## rutile VO₂ [P4₂/mnm, no. 136], P substitutional on O (P_O), 1 in 16
DFT-r2SCAN results
lattice parameter along the a axis: 4.850 Å
c: 2.862 Å
avg. dopant–NN distance (3 neighbors): 2.337 Å
relative change in volume per atom: 13.74 %